Simulation summary

Ca2RuZn3 (R-3m, no. 166) by DFT-r2SCAN => 4d-projected electron count per Ru site in the occupied bands 8.1, barycentre of the filled part of the Ru 4d band referenced to the Fermi energy -1.64 eV, 3d-projected electron count per Zn site in the occupied bands 10, barycentre of the filled part of the Zn 3d band referenced to the Fermi energy -7.37 eV
Y2RuIr3Ge4 (P-4m2, no. 115) by DFT-r2SCAN => 4s-projected electron count per Ge site in the occupied bands 1.3, barycentre of the filled part of the Ge 4s band referenced to the Fermi energy -9.62 eV, 4p-projected electron count per Ge site in the occupied bands 2.8, barycentre of the filled part of the Ge 4p band referenced to the Fermi energy -4.08 eV
Rh2IrAl8 (Cm, no. 8) by DFT-r2SCAN => 4d-projected electron count per Rh site in the occupied bands 8.5, barycentre of the filled part of the Rh 4d band referenced to the Fermi energy -3.37 eV, 5d-projected electron count per Ir site in the occupied bands 8.2, barycentre of the filled part of the Ir 5d band referenced to the Fermi energy -3.59 eV, 3p-projected electron count per Al site in the occupied bands 2.1, barycentre of the filled part of the Al 3p band referenced to the Fermi energy -4.27 eV
GaCrAsO6 (P4_2nm, no. 102) by r2SCAN+U => 4s-projected electron count per Ga site in the occupied bands 0.5, normalized first moment of the occupied Ga 4s projected density of states about the VBM -6.80 eV, 4p-projected electron count per Ga site in the occupied bands 0.7, normalized first moment of the occupied Ga 4p projected density of states about the VBM -4.88 eV, 3d-projected electron count per Cr site in the occupied bands 3.9, normalized first moment of the occupied Cr 3d projected density of states about the VBM -3.29 eV
ZrNi2Ga3 (P6/mmm, no. 191) by DFT-r2SCAN => 4d-projected electron count per Zr site in the occupied bands 2.9, barycentre of the filled part of the Zr 4d band referenced to the Fermi energy -2.32 eV, 3d-projected electron count per Ni site in the occupied bands 8.9, barycentre of the filled part of the Ni 3d band referenced to the Fermi energy -2.25 eV, 4s-projected electron count per Ga site in the occupied bands 1.0, barycentre of the filled part of the Ga 4s band referenced to the Fermi energy -7.79 eV
cubic K2Sn2O3 by DFT-r2SCAN => 3p-projected electron count per K site in the occupied bands 6.0, normalized first moment of the occupied K 3p projected density of states about the VBM -14.21 eV, 5s-projected electron count per Sn site in the occupied bands 1.4, normalized first moment of the occupied Sn 5s projected density of states about the VBM -5.48 eV, 5p-projected electron count per Sn site in the occupied bands 1.4, normalized first moment of the occupied Sn 5p projected density of states about the VBM -3.60 eV
La6SbP2S3 (C2/m, no. 12) by r2SCAN+rVV10 => 5d-projected electron count per La site in the occupied bands 2.0, 4f-projected electron count per La site in the occupied bands 0.2, barycentre of the filled part of the La 4f band referenced to the Fermi energy -2.35 eV, 5s-projected electron count per Sb site in the occupied bands 1.4, barycentre of the filled part of the Sb 5s band referenced to the Fermi energy -9.15 eV, 5p-projected electron count per Sb site in the occupied bands 3.6
Sr2V2O7 (P-1, no. 2) by DFT-r2SCAN => 3d-projected electron count per V site in the occupied bands 2.9, normalized first moment of the occupied V 3d projected density of states about the VBM -2.93 eV, 2p-projected electron count per O site in the occupied bands 4.9, normalized first moment of the occupied O 2p projected density of states about the VBM -1.79 eV
Ca2Pd6BAs (Pmmn, no. 59) by DFT-r2SCAN => 4d-projected electron count per Pd site in the occupied bands 9.3, barycentre of the filled part of the Pd 4d band referenced to the Fermi energy -3.10 eV, 2p-projected electron count per B site in the occupied bands 2.5, barycentre of the filled part of the B 2p band referenced to the Fermi energy -4.43 eV, 4s-projected electron count per As site in the occupied bands 1.6, barycentre of the filled part of the As 4s band referenced to the Fermi energy -11.97 eV
MgTi2NiIr2Al2 (P-4m2, no. 115) by DFT-r2SCAN => 3p-projected electron count per Al site in the occupied bands 2.7, normalized first moment of the occupied Al 3p projected density of states about the VBM -3.56 eV
BaIrZn2Ge (P4/mmm) by DFT-r2SCAN => 4s-projected electron count per Ge site in the occupied bands 1.6, barycentre of the filled part of the Ge 4s band referenced to the Fermi energy -9.23 eV, 4p-projected electron count per Ge site in the occupied bands 3.4, barycentre of the filled part of the Ge 4p band referenced to the Fermi energy -3.34 eV
Y12Ru6Bi (Im-3, no. 204) by DFT-r2SCAN => 4d-projected electron count per Y site in the occupied bands 2.0, barycentre of the filled part of the Y 4d band referenced to the Fermi energy -1.56 eV, 4d-projected electron count per Ru site in the occupied bands 7.5, barycentre of the filled part of the Ru 4d band referenced to the Fermi energy -2.00 eV, 6s-projected electron count per Bi site in the occupied bands 1.7, barycentre of the filled part of the Bi 6s band referenced to the Fermi energy -11.23 eV